Q: What does PBEsol give for rhombohedral Hg5Cd3Se4Te4 (R3m)?
A: The enthalpy of formation is -0.26 eV atom⁻¹.